Computed values

CaVP₂Se₆ (space group R3)
functional: r2SCAN+rVV10
remark: the magnetic order is undecided
magnetization M: 0.3 μB/atom

ScMn₃FeIr₅ (space group I4₁md)
functional: r²SCAN
largest atomic magnetic moment: 3.55 μ_B
saturation magnetization: 0.03 T
absolute DOS spin polarization at EF: 1 %
energy of the lowest non-ferromagnetic order relative to the ferromagnetic state: -304 meV per magnetic atom